Calculations on CaW2O(PO4)2 (Pnma) with r²SCAN+U yield a computed band gap of 3.02 eV.